- tetragonal InPdMg6 in #123: r²SCAN distance between nearest magnesium atoms 2.93 Å, NN Mg–Pd separation 2.93 Å, NN Mg–In separation 3.07 Å
- tetragonal Pt3PdCa2Sb4 in #115: r²SCAN interband imaginary permittivity ε″ at 3 eV 9.7, interband imaginary permittivity ε″ at 5 eV 7.7
- TiCo4Ir in F-43m: r²SCAN D(E_F) with spin-orbit interaction 0.72 per eV per atom, atomization energy per atom with SOC 5.17 eV atom⁻¹
- cubic Al4TiZr in #216: r²SCAN real part of the dielectric function at 633 nm 3.0, ε_2 at 633 nm 26
- orthorhombic Bi3Au2Ca3 in #63: r²SCAN+rVV10 average Bader volume of Ca 15.3 Å3, average Bader volume of Au 30.3 Å3, average Bader volume of Bi 37.7 Å3
- triclinic C16H18ClNO3 in #2: r²SCAN+rVV10 shifted to the HSE06 gap refractive index at 589 nm at 46° to the c axis 1.65, refractive index at 589 nm in a direction 40° from the b axis 1.89, refractive index at 589 nm in a direction 42° from the a axis 3.80
- monoclinic GaIn2TlBr4 in #10: HSE calculated VBM–CBM gap 1.8 eV
- orthorhombic CuVSi in #62: r²SCAN magnetization M 0.0 μB/atom
- rhombohedral PdNi3Cs2F12 in #166: r²SCAN+U Curie-Weiss temperature θ_CW -52 K
- triclinic HfHg2Cl5 in #2: r²SCAN+rVV10 5d orbital population per Hg atom (occupied states) 10, E_F-referenced center of mass of the occupied Hg 5d partial DOS -6.38 eV, 5d orbital population per Hf atom (occupied states) 2.4, 3p orbital population per Cl atom (occupied states) 5.4, E_F-referenced center of mass of the occupied Cl 3p partial DOS -3.56 eV
- monoclinic C8H8Br2 in #14: r²SCAN+rVV10 2p orbital population per C atom (occupied states) 3.1, 1s orbital population per H atom (occupied states) 0.7, barycentre of the filled part of the H 1s band referenced to the valence band edge E_v -5.07 eV, 4p orbital population per Br atom (occupied states) 5.1, barycentre of the filled part of the Br 4p band referenced to the valence band edge E_v -2.25 eV
- orthorhombic PbNaCl3 in #63: r²SCAN+rVV10 shifted to the HSE06 gap refractive index along the a axis at 589 nm 1.98, refractive index for 589 nm light polarised parallel to the b-axis 2.00, refractive index at 589 nm for light polarized along c 1.97